With PET-OMAD-S (machine-learned potential), we obtain for the (001) face of Zn2Mg3O5 [Immm] (22.7-Å-thick slab) a surface energy of 1.7 J m-2. With PET-OMat-S (machine-learned potential), we obtain for the (100) surface of Ni3Fe [I4/mmm] (5.3 Å film) a surface energy of 2.5 J m-2. Calculations on Al4GaAsP4 [I-4] with r2SCAN meta-GGA (remark: doubtful: it includes the strain energy of another functional's geometry) yield a mixing energy relative to GaAl4As5 and GaAl4P5 in the I-4 structure of 5.351 meV atom⁻¹. Calculations on a fluorine atom occupying an oxygen lattice site (FO) (site 4 of 4) in Hf3SrBa2O9 [Cmmm] (1/18 substitution) with SevenNet-l3i5+D3(BJ) (machine-learned potential) yield a substitution energy E_sub of 0.3 eV. With revPBE+D3(BJ), we obtain for a (010)-cut slab of AlBa2As (roughly 8 angstroms thick, using the ordered phase's crystallographic axes, outermost aluminum atoms replaced by tin) an electronic DOS in a window of about ±0.2 eV centered on the Fermi energy of 0.849 states/eV per atom. Calculations on the (100) face of CdZn2S3 [Cmc21] (17.8-Å-thick slab) with r2SCAN meta-GGA yield an electron affinity of 3.9 eV. Calculations on an indium atom occupying a tin lattice site (InSn) in SnGeO4 [Pmn21] (1/4 substitution) with DFT-LDA (remark: doubtful: it includes the strain energy of another functional's geometry) yield a substitution energy E_sub of 2.0 eV. Calculations on Al2Ga2SiO8 [C2/m] with MACE-MPA-0 (machine-learned potential) yield a lowest zone-center optical phonon frequency (negative if imaginary) of 110.8 cm-1. With PET-OMat-S (machine-learned potential), we obtain for Re4YLaSi2C2 [Amm2] an elastic Debye temperature θ_D of 332.5 K. With DFT (PBEsol), we obtain for neutral gold on the scandium site (AuSc) in AuScGe [P63mc] (36 atoms per supercell, pure elements as reference) an E_form of 3.0 eV. Calculations on P substituting for Ge (site 1 of 4) in SnGe4 [C2/m] (4.17% P) with DFT (PBE) yield an electronic DOS in a window of about ±0.4 eV centered on the Fermi energy of 0.126 states/eV per atom. With DFT (PBEsol), we obtain for a neutral tellurium monovacancy (VTe) (6-fold site) in a sheet of Sb4S3SeTe2 (20 atoms per supercell, pure elements as reference) an E_form of 1.4 eV.